Compound  Space group  Method  Result
In3AuRh4  P4/mmm, No. 123  DFT-r2SCAN  DOS at EF with SOC 0.45 per eV per atom
La4Sb2AsTe  P2/m  r2SCAN+rVV10  DOS at EF with SOC 0.28 per eV per atom
Ir2Mg3Ca4  C2/m, No. 12  DFT-r2SCAN  DOS at EF with SOC 0.54 per eV per atom; atomization energy per atom with SOC 3.20 eV atom⁻¹
Zn2Pt9Mn  P4/mmm, No. 123  DFT-r2SCAN  DOS at EF with SOC 0.78 per eV per atom; atomization energy per atom with SOC 4.77 eV atom⁻¹
Ti4ZrTe8  R-3m, No. 166  r2SCAN+rVV10  DOS at EF with SOC 0.44 per eV per atom
Co7Hf4Ge6  Im-3m, No. 229  DFT-r2SCAN  DOS at EF with SOC 0.38 per eV per atom
CrCuRbTe2Se  P21/m, No. 11  r2SCAN+rVV10  DOS at EF with SOC 0.31 per eV per atom
Sn3CuLa3  C2/m, No. 12  DFT-r2SCAN  DOS at EF with SOC 0.46 per eV per atom
PtSrAs2  Cmcm, No. 63  DFT-r2SCAN  DOS at EF with SOC 0.30 per eV per atom
MnPt9Ga2  P4/mmm  DFT-r2SCAN  DOS at EF with SOC 0.80 per eV per atom
TiPt  P21/m  DFT-r2SCAN  DOS at EF with SOC 0.62 per eV per atom; atomization energy per atom with SOC 5.90 eV atom⁻¹
Rh3FeHf4  P4/mmm, No. 123  DFT-r2SCAN  DOS at EF with SOC 0.61 per eV per atom; atomization energy per atom with SOC 6.28 eV atom⁻¹